Crystal	Symmetry	Case	Theory	Remark	Result
Pca2_1 HfO2 (101) slab in vacuum (8 cation layers)	-	polar along c, each face carrying 2 H2O per 36 Å² cell, with 1 H⁺ fewer on the positive face and 1 more on the negative face	r2SCAN+rVV10	not checked against measurements	effective CN in cation plane 7, counted from the surface toward which the polarization points 6.9; effective CN in cation plane 8, counted from the surface toward which the polarization points 6.3
gas-phase reaction InMe2(O2CH) → InHMe2 + CO2	-	-	PBE0-D3(BJ)	-	imaginary frequency of the transition state (absolute value) 554 cm-1; transition-state C-H bond length (bond being broken) 1.650 Å; transition-state In-O bond length (bond being broken) 2.433 Å; TS In-H bond distance (bond being made) 1.859 Å
Be-doped rock-salt MgO (1 Be replacing Mg in 16 formula units)	-	pseudomorphic (001) layer, biaxial strain ε∥ = +1%, sp. gr. Cm	r2SCAN+rVV10	not checked against measurements	energy cost of straining the stress-free cell 3.5 meV per formula unit; mean of the two in-plane principal stresses (tension taken as positive) 3.0 GPa
amorphous multicomponent oxide with In, Ga and Zn cations in a mole ratio of 5:1:3	-	O atom (bonded to 3 In and 1 Ga; 3.05 Å from the defect) at interstitial H (charge +1; as a hydroxyl; nearest metals Zn at 2.4 Å, In at 2.7 Å, Ga at 2.8 Å, In at 2.8 Å and Zn at 3.0 Å)	r2SCAN meta-GGA	such values missed their lab check; a learned potential made the glass	¹⁷O quadrupole coupling constant (C_Q) 2.24 MHz; EFG tensor asymmetry 0.25
Si(001)-(2×1):H surface, apart from the reacting sites	-	reaction NH3(g) → NH2* + H* (dissociative adsorption) at the two atoms of one dimer (bare Si and bare Si), in-plane supercell area 2.36 nm²	r2SCAN+rVV10	this method missed its lab check on barriers	transition-state energy relative to the adsorbed state 0.79 eV; transition-state energy relative to the separated reactants -0.62 eV; reverse barrier 1.83 eV
gaseous CHCOH	-	-	PBE0-D3(BJ)	-	C-H interatomic distance 1.06 Å; C-C distance 1.20 Å; C-O interatomic distance 1.30 Å; O-H interatomic distance 0.96 Å
ZnInGaO4	R3m	K on Zn's site	HSE06 hybrid DFT	a lower state may be missing; a charge may not be stable; the carriers may be the host's own; a further charge may be stable; not checked against measurements	highest stable charge q 1 e
single Al adatom on θ-TaN(0001), with a full layer of NH in the places of the next N	-	-	transition-state theory on rev-vdW-DF2	the same calculation in r2SCAN+rVV10 missed its lab check on barriers; an idealized termination; the prefactor is assumed, and may be tenfold off	surface-diffusion hop rate per path, lowest-barrier direction, 25 °C 2.5 s⁻¹; surface-diffusion hop rate per path, lowest-barrier direction, 100 °C 980 s⁻¹; surface-diffusion hop rate per path, lowest-barrier direction, 250 °C 950000 s⁻¹; surface-diffusion hop rate per path, lowest-barrier direction, 400 °C 4.6e+07 s⁻¹